a ZrC(100) contact to single-layer WSe2 was studied in r2SCAN+rVV10, where its work per unit area to rigidly separate the interface equals 0.521 J/m², its interfacial spacing equals 3.164 Å, its work function Φ of the contact equals 4.098 eV and its vacuum level shift on adding the 2D layer equals -0.032 eV.
Within r2SCAN+rVV10, monolayer MoSSe (Se side down) on NiTe2 is found to have a work per unit area to rigidly separate the interface of 0.299 J/m², an interfacial spacing of 3.543 Å, a work function Φ of the contact of 4.654 eV and a vacuum level shift on adding the 2D layer of 0.679 eV.
Within r2SCAN+rVV10, a Cu(111) contact to single-layer BiOBr is found to have a work per unit area to rigidly separate the interface of 0.412 J/m², an interfacial spacing of 2.821 Å, a work function Φ of the contact of 5.002 eV and a vacuum level shift on adding the 2D layer of -0.555 eV.
Within r2SCAN+rVV10, a Ti2CCl2 contact to single-layer GeS is found to have a work per unit area to rigidly separate the interface of 0.276 J/m², an interfacial spacing of 3.197 Å, a work function Φ of the contact of 4.625 eV and a vacuum level shift on adding the 2D layer of 0.105 eV.
Within r2SCAN+rVV10, a RuAl(110) contact to single-layer PdSe2 (remark: the sheet didn't stay whole) is found to have a work per unit area to rigidly separate the interface of 4.389 J/m², an interfacial spacing of 2.11 Å, a work function Φ of the contact of 4.836 eV and a vacuum level shift on adding the 2D layer of 0.322 eV.
Within r2SCAN+rVV10, a PtTe2 contact to single-layer SnSe2 is found to have a work per unit area to rigidly separate the interface of 0.285 J/m², an interfacial spacing of 3.407 Å, a work function Φ of the contact of 4.382 eV and a vacuum level shift on adding the 2D layer of 0.842 eV.
Within r2SCAN+rVV10, a ZrN(100) contact to single-layer PtSe2 is found to have a work per unit area to rigidly separate the interface of 1.621 J/m², an interfacial spacing of 2.782 Å, a work function Φ of the contact of 2.173 eV and a vacuum level shift on adding the 2D layer of 2.514 eV.
Within r2SCAN+rVV10, a Ru(11-20) contact to single-layer MoS2 is found to have a work per unit area to rigidly separate the interface of 2.235 J/m², an interfacial spacing of 1.939 Å, a work function Φ of the contact of 4.454 eV and a vacuum level shift on adding the 2D layer of 0.612 eV.